AM05 gives ordered Zr$_{0.5}$Ti$_{0.5}$O$_2$ [#119] ((001)-plane biaxial strain: +4.5%) a volume per atom of 13.3 Å³ per atom.

DFT (PBE) gives Al$_2$GaInN$_4$ [#156] (+1% strain applied along the [0001] axis) (remark: doubtful) a mean clamped-ion dielectric constant of 5.912 and a zero-frequency electronic refractive index (directional average) of 2.431.

PET-OMat-S (machine-learned potential) predicts that TiNbSi4 [Amm2] (remark: without LO-TO splitting) has a highest Γ-point phonon frequency of 437 cm-1.

DFT-LDA gives Al2SeS [P63mc] a ΔE$_f$ of -0.81 eV atom⁻¹.